tantalum pentoxide [Pmm2] by SevenNet-0 (machine-learned potential) (remark: doubtful) => E<sub>form</sub> -2.85 eV/atom; vs observed: Ta2O5 (phase not stated): formation enthalpy -2090 kJ/mol (298 K)
AgScO<sub>2</sub> [I4<sub>1</sub>/amd] by GGA-PBEsol => static dielectric constant κ 88.9
L12 LuGa<sub>3</sub> by GGA-PBE => electronic DOS in a window of about ±0.2 eV centered on the Fermi energy 0.381 states/eV per atom, mean carrier speed at the Fermi energy 8.028 10⁵ m/s
WCoSi [Amm2], +1.6% uniaxial strain along [010], other dimensions held by GGA-PBEsol => electronic DOS in a window of about ±0.4 eV centered on the Fermi energy 0.618 states/eV per atom
Zn<sub>4</sub>ZrSb<sub>2</sub>As<sub>2</sub> [P4/mmm], +1.5% biaxial strain in the (001) plane by GGA-PBEsol => unit-cell parameter a 3.994 Å, unit-cell edge length c 12.58 Å, ρ 6.173 g/cc, average distance from each atom to its closest neighbor 2.668 Å, min. Zn–1NN distance 2.620 Å, longest center-to-vertex distance in the Zn coordination polyhedron 2.824 Å
SnSb<sub>2</sub>Se<sub>2</sub>Te<sub>2</sub>, 2D form, +1.6% uniaxial strain along a shortest lattice vector by HSE06@PBE (remark: doubtful) => electron affinity 4.31 eV
NaCu2CrF7 [C2/c] by PBE+U => V/N 13.0 Å3/atom
vanadium dioxide(R), started as P21/c by GGA-PBEsol (remark: doubtful: it includes the strain energy of another functional's geometry) => energy difference ΔE with respect to the I4/mmm phase -9.60 meV/atom
dihafnium nitride [P4<sub>2</sub>/mnm], -1.2% biaxial strain in the (110) plane by GGA-PBEsol => (110) out-of-plane strain 0.718 %
InSbSeTe2, sheet, on the lattice of BiSbSeTe2 by WC (remark: doubtful) => electron affinity 4.93 eV
PbZn<sub>3</sub>Se<sub>2</sub>Te<sub>2</sub> [Cm] by PW91 => calculated bandgap energy 0.81 eV
sodium trisulfide [Cmc2<sub>1</sub>] by PET-MAD-S 1.6 (machine-learned potential) => E<sub>form</sub> -0.84 eV/atom; vs observed: Na2S3 (phase not stated): formation enthalpy -103.4 kcal/mol (298 K)